1. H-covered Si(001)-2×1, band of the bend of GeH bonded to three Si (2 modes per cell) at the reacting site after the step H* + H* → H2(g) (with one atom from each of two neighbouring top atoms that aren't dimerised (SiH-H and GeH-H); each site atom also has an outer H), 2.4 nm² cell: r²SCAN+rVV10 (remark: not checked against measurements; this method's intensities are noisy on Si and Ge, and weak ones by twofold or more; the product may have lower forms) IIR per cell (E ⊥ surface) 0.2 km/mol
2. bare Mo(110) surface, reaction HfCp(OMe)3 → Hf(C5H5)(OMe)2* + OMe* (HfCp(OMe)3 = (cyclopentadienyl)trimethoxohafnium), 1.12 nm² surface unit cell, gas-phase pressure of 10 Pa: transition-state theory on r²SCAN+rVV10 (remark: this method missed its lab check on sticking probabilities; the product can fall back, so it assumes a further step that takes 1 s; with estimated vibrations) log10 of net reaction events per site per second at 150 °C, disregarding competing reactions 3.4, log10 of net reaction events per site per second at 250 °C, disregarding competing reactions 2.6, log10 of net reaction events per site per second at 350 °C, disregarding competing reactions 2.1, log10 of net reaction events per site per second at 450 °C, disregarding competing reactions 1.7
3. orthorhombic molybdenum mononitride (Pnma): r2SCAN a-axis length 5.625 Å, lattice constant b 2.857 Å, lattice parameter c 5.024 Å
4. C3≡Si• dangling bond near the SiO2/4H-SiC polar-face interfaces, model 3, 0.7 Å inside 4H-SiC from interface 1, SiO2/4H-SiC on the (0001) Si face: HSE06 (remark: one site in one model) net spin polarization N↑ − N↓ in charge state -1 0.00 μ_B, shortest interatomic distance from the Si atom to a bonded neighbour, C, charge state -1 1.998 Å, Q(Si) from IAO analysis, charge state -1 0.25 e
5. low-density a-InGaZnO4 (ρ = 5.24 g/cm³), O atom (bonded to 1 In, 1 Ga and 1 Zn; 3.29 Å from the defect) at an O vacancy holding one H (charge -1; as H on metal; the missing O was bonded to 2 Ga and 1 Zn; nearest metals Ga at 1.8 Å, Ga at 1.9 Å, Zn at 2.4 Å, Zn at 3.1 Å and Zn at 3.3 Å): HSE06 on r²SCAN geometries (remark: such values missed their lab check; a learned potential made the glass; metals trap two of the electrons, and in HSE06 such forms are almost never as stable as charge +1) ¹⁷O quadrupolar coupling constant C_Q 4.77 MHz
6. cubic ruthenium aluminide (Pm-3m), unsupported 1.9-nm-thick nanosheet with (110) faces, made, slab of 9 atomic layers, ordered O adlayer (7.9 atoms/nm²) on the top surface, 300 K, transport along [1-10]: PBEsol on rescaled r²SCAN geometries (remark: not checked against measurements; functionals differ widely on its moments) conductance per unit width in the ballistic limit 19.8 G₀/nm, Sharvin conductance per unit cross section GSh/A 0.811 ×10¹⁵ S/m², ratio of ballistic conductance per cross-sectional area to that of the bulk 0.592, conductivity relative to bulk at the same constant relaxation time 0.454, G_bal/G_bal,clean along the same crystal direction 0.865
7. gas-phase reaction Ga(NH2)2(NMe2) → Ga(NH2)(NMe2) + NH2: PBE0-D3(BJ) d_reactant(Ga-N), leaving ligand 1.818 Å, total Wiberg-Mayer bond order to the leaving ligand 0.96, relaxed force constant of the dissociating bond 306 N/m, total Bader charge of the departing ligand in the reactant complex -0.56 e, bond snapping energy (electronic, unrelaxed fragments) 380 kJ/mol
8. GaN (wurtzite), Mg content 16.7% and Ge content 16.7% of cation sites, zero stress, one Ga32Mg8Ge8N48 special quasirandom structure (SQS), single-domain: HSE06 (remark: not checked against measurements) elastic stiffness constant C11 333 GPa, elastic stiffness constant C12 123 GPa, elastic stiffness constant C13 93 GPa, elastic stiffness constant C33 349 GPa, elastic stiffness constant C44 93 GPa
9. amorphous SiO2 surface with an OH density of 4.1 nm⁻², H2 adsorbed on a full inhibitor layer of 2,2,6,6-tetramethyl-3,5-heptanedione (enol) (bound by Hthd + OH* → C11H19O2* + H2O; 1.4 per nm²), in-plane cell area 1.45 nm²: r²SCAN+rVV10 (remark: this method missed its lab check on layers' densities and losses; one patch of a glass that a learned potential made; the reference surface relaxed to a lower form; the slab has a lower form) adsorption energy for molecular (undissociated) adsorption, negative if favourable -0.07 eV
10. monoclinic HfO2(-111) fluorinated to 18.3 F atoms/nm², surface Hf atom (bonded to 3 O and 4 F, and to O of the adsorbate; 2.1 Å below the adsorbate-free surface's top heavy atom) beside intact adsorbed EtOH, surface coverage 0.76 nm⁻²: PBEsol ΔSCF on r²SCAN+rVV10 geometries (remark: its lab check passed, but had no case like this; the surface is metastable, as it has a lower form; its calibration, in a metal, may not carry over; a bond of the surface opens; less sure for a transition metal in a compound) Hf 4f7/2 BE (vs. E_vac of the adsorbate-free surface, one-point calibration to experiment) 24.24 eV
11. rutile TiO2 with 1 Zr for Ti in 8 formula units, (110) film clamped to the lattice of SnO2, space group Cm, the ideal rutile cell's axes a ≤ b, single domain at 0 K and fixed strain: r²SCAN+rVV10 with PBEsol's Born charges and ε∞ (remark: this method missed its lab check; functionals give different space groups; for one orientation of the dopants; the cell is polar, so this may be a frozen ferroelectric's response; undoped rutile TiO2 comes out much too soft) smallest principal static dielectric constant εs,min 57.3, intermediate principal component of the diagonalized static dielectric tensor 107, largest principal static dielectric constant 154
12. second TS of Si-N bond scission by H3PO4 in aqueous solution (Si(NH2)3-N(SiH3)2 cluster model of silicon nitride), 3 further explicit waters, etchant at 1 mol/L, associative path; at this point: 2 H transfers: ωB97M-V/SMD//B3LYP-D4 Wiberg bond index (WBI) for the Si-N bond to the departing group 0.68, partial charge on the central Si from IAO population analysis 1.72 e, IAO charge q(N) of the leaving atom -1.33 e
13. SiClF* → SiCl* + F* on Mo3Si(110): non-spin-polarized r²SCAN+rVV10//rev-vdW-DF2 (remark: the same calculation in rev-vdW-DF2 missed its lab check; these minima needn't be the lowest) forward activation energy from the local minimum immediately preceding the transition state 0.267 eV, barrier of the reverse reaction from the nearest minimum on the product side of the transition state 0.468 eV
14. the aqueous conversion of [Cd(C2O4)(H2O)4] (octahedral, singlet, ligand bound by 2 carboxyl O) to [Cd(C2O4)(H2O)3] (trigonal bipyramidal, singlet, ligand bound by 2 carboxyl O), balanced by liquid water; ligand, in any protonation state: oxalate: LC-ωPBE-D3(BJ)/SMD//B3LYP-D4 with no outer waters (remark: not checked against measurements) standard Gibbs energy change (ΔG°, 25 °C) 1.4 kJ/mol
15. acetylacetone (enol) adsorbed on GaN(0001), with NH2 on three in four of the top Ga atoms and NH3 on the rest, coverage 0.95 per nm², intact: r²SCAN+rVV10 (remark: the slab has an unscreened polarization field) surface deformation energy 0.02 eV, deformation energy of the adsorbate 0.00 eV, interaction energy between the deformed adsorbate and the deformed surface -0.64 eV, non-local dispersion part of the adsorption energy -0.35 eV
16. pair of neutral W and Tl atoms in vacuum, lowest-energy electronic solution found, interaction potential in units of the bare nucleus–nucleus Coulomb energy: scalar-relativistic r²SCAN (remark: not checked against measurements) interatomic screening function at 0.45 Å separation 0.0411, interatomic screening function at 0.5 Å separation 0.0318, interatomic screening function at 0.6 Å separation 0.0196, interatomic screening function at 0.7 Å separation 0.0127, interatomic screening function at 0.8 Å separation 0.00843, interatomic screening function at 0.9 Å separation 0.00570
17. gas-phase ion-pair formation e⁻ + Ru(allyl)Cl(CO)3 → Ru(allyl)(CO)3⁺ + Cl⁻ + e⁻: PBE0-D3(BJ)//ωB97X-D3(BJ) (remark: not checked against measurements) thermochemical onset at 0 K 6.70 eV
18. reaction Ru(EtCp)(dmpd)* + H* → Ru(dmpd)* + EtCpH* on Ru(0001), EtCpH: 1-ethylcyclopentadiene, dmpd: 2,4-dimethylpentadienyl: r²SCAN+rVV10//rev-vdW-DF2 (remark: the same calculation in rev-vdW-DF2 missed its lab check; an adsorbed state has a lower form, perhaps behind a barrier; the path may rise further; only an estimate, as no saddle converged) ΔE‡ from the separately adsorbed reactants 0.98 eV
19. InN (P63mc), Sn on In's site at the inversion domain boundary of the type IDB* on (10-10), charge +1: r2SCAN Bader charge of Sn at the site nearest the fault plane 1.99 e, nearest-neighbour distance of Sn at the site closest to the fault plane 2.077 Å, net atomic charge of Sn from Bader analysis, far from the fault 2.00 e, nearest-neighbor distance of Sn far from the fault 2.085 Å
20. interstitial O in the subsurface of Al-terminated Al3Ti(110), weakest-bound O at 5.7 atoms/nm² (4/cell), most stable subsurface site at depth ≤ 2.15 Å, others still adsorbed: rev-vdW-DF2 largest atomic displacement in the host lattice caused by all the cell's oxygen atoms together 0.65 Å, E_strain of the host lattice (whole cell, due to all O atoms) 1.07 eV
21. β-Si3N4 (P63/m), O on N's site next to a vacancy of N, charge +1, spin 1/2, on the N site with 3 Si at a mean 1.73 Å and the N site with 3 Si at a mean 1.74 Å, about Cs symmetry, nucleus: Si with 2 N at 1.76 Å, with the most spin: r²SCAN on HSE06 geometries (remark: this charge is never the stable one) spin-up minus spin-down electron count in the atom's Voronoi cell 0.229 electrons
22. amorphous HfO2 on amorphous InGaZn4O7, Ga atom (bonded to 3 O at 1.88 to 1.94 Å and 1 N at 1.90 Å; bonded to the added N; at the interface) at an O vacancy with 2 N in place of 2 O beside it (charge 0; 1.1 Å into the amorphous InGaZn4O7 from the interface) in a stack: HSE06 ΔSCF (remark: atoms' shifts narrowly missed their lab check; one small model of the interface; includes a wider rearrangement of the stack) Ga 2p binding energy shift relative to the average inside the defect-free amorphous InGaZn4O7 -0.66 eV
23. gaseous NbF5, 10 Pa in 100 Pa N2: ωB97M-V//PBE0-D3(BJ) (remark: not checked against measurements) log10 of the monomeric fraction of all formula units in equilibrium at 100 °C -0.6, log10 of the monomeric fraction of all formula units in equilibrium at 200 °C 0.0, log10 of the monomeric fraction of all formula units in equilibrium at 300 °C 0.0, log10 of the monomeric fraction of all formula units in equilibrium at 400 °C 0.0
24. bare Cu(111) surface, HfI4 adsorbed on a full inhibitor layer of ethanol (bound by EtOH → C2H5O* + ½ H2; 4.7 per nm²), less one molecule per cell,, in-plane cell area 1.48 nm²: transition-state theory on optB88-vdW//r²SCAN+rVV10 (remark: not checked against measurements; the inhibitors move aside, over an unknown barrier; with estimated vibrations) Arrhenius activation energy for molecular desorption (250 °C) 3.15 eV, lg(k_des/s⁻¹), molecular desorption, T = 150 °C -19.4, lg(k_des/s⁻¹), molecular desorption, T = 250 °C -12.2, lg(k_des/s⁻¹), molecular desorption, T = 350 °C -7.3
25. the reaction SiCl2I2* → SiCl2I* + I* on Co/Si-terminated CoSi(100): rev-vdW-DF2 (remark: this method missed its lab check) transition-state level on the energy profile, with the gas-phase reactant as zero -1.34 eV
26. 4H-silicon carbide, Si_C–H_i, 4H polytype, charge 0, spin 1/2, on the hexagonal site of C, about Cs symmetry, nucleus: Si with 1 H at 1.84 Å, 3 C at 1.87 to 1.88 Å and 1 Si at 2.18 Å, 1.84 Å from the atom with the most spin: r²SCAN on HSE06 geometries (remark: this charge is never the stable one) spin-up minus spin-down electron count in the atom's Voronoi cell 0.099 electrons
27. unsupported 8-cation-layer (111) slab cleaved from ferroelectric o-ZrO2 (Pca21), polar axis ∥ c, H2O adsorbed on both sides (4 per side per 46 Å² cell), the positive side losing 1 H⁺ per cell to the negative side: r²SCAN+rVV10 (remark: not checked against measurements) avg. O bond length (O CN = 3, positive polar face) 2.14 Å, average Bader charge of O_3c on the P+ surface -1.31 e, avg. O bond length (O CN = 4, positive polar face) 2.20 Å, average Bader charge of O_4c on the P+ surface -1.34 e, average M–OH bond length for OH attached to 1 metal center at the P+ surface 2.12 Å, avg. Bader partial charge of OH (bound to 1 cation, positive polar surface) -0.70 e
28. gaseous Cr(acac)3⁻, quintet, anion of: tris(acetylacetonato)chromium: ωB97X-D3(BJ) (remark: a ground state's spin is unsure) net Hirshfeld charge on the Cr atom 0.48 e, least positive Hirshfeld charge on one acetylacetonato ligand -0.53 e, most positive Hirshfeld charge on one acetylacetonato ligand -0.41 e, Hirshfeld spin population ρ_spin(Cr) 3.63, lowest Hirshfeld spin population on one acetylacetonato ligand 0.12, highest Hirshfeld spin population on one acetylacetonato ligand 0.13
29. hydrogen loss from adsorbed CH3CH(CH2)O (CH3CH(CH2)O* → CH3CH(CH)O* + H*) on the Si/Ti-terminated C54-TiSi2(131) slab with bulk axes a < b < c: harmonic transition-state theory on RPBE//rev-vdW-DF2 log10(kf/s⁻¹) at 200 °C 3.3, log10(kf/s⁻¹) at 300 °C 5.0, log10(kf/s⁻¹) at 400 °C 6.2, common logarithm of the rate constant of the back reaction in s⁻¹ per site, at 300 °C and unit coverages 8.1
30. AlB2-type magnesium diboride: TASK (remark: not checked against measurements) G/A (ballistic) across (0001) 0.634 ×10¹⁵ S/m², G/A (ballistic) across (10-10) 0.820 ×10¹⁵ S/m², G/A (ballistic) across (11-20) 0.833 ×10¹⁵ S/m², G/A (ballistic) across (10-11) 0.778 ×10¹⁵ S/m², orientation-averaged ballistic conductance per unit area 0.782 ×10¹⁵ S/m²
31. loss of O⁻ from gaseous SeOF4⁻ to give SeF4: ωB97M-V//ωB97X-D3(BJ) (remark: not checked against measurements) reaction energy for dissociation at 0 K 4.06 eV
32. CHF2 on Rh(111): rev-vdW-DF2 (remark: this method missed its lab check) ΔE_form with HF, CH4 and H2 gases as the energy reference 1.75 eV